Computed values

Crystal	Case	Method	Remark	Result
W solute atom at the Σ3 (111) symmetric tilt grain boundary about [1-10] in fcc Ir	solute at its minimum-energy site, area per solute 0.77 nm²	r²SCAN	-	shortest W-Ir distance from the solute 2.70 Å; atoms-in-molecules (AIM) charge of the W solute atom 1.37 e; Voronoi cell volume of the W solute 14.0 Å3
W solute at the Ir(111)∥BLG coincidence-lattice interface	most stable site, solute coverage 1 atom/0.83 nm², coincidence of 13:16 surface cells, twist angle 13.9°, in-plane strain in graphene of -0.5% and -0.5%	r2SCAN+rVV10	an idealized interface, with no sites tried inside the graphene	shortest W-Ir distance from the solute 2.62 Å; atoms-in-molecules (AIM) charge of the W solute atom 1.44 e; atomic magnetic moment of the W solute, Hirshfeld partitioning 0.00 Bohr magnetons; Voronoi cell volume of the W solute 13.7 Å3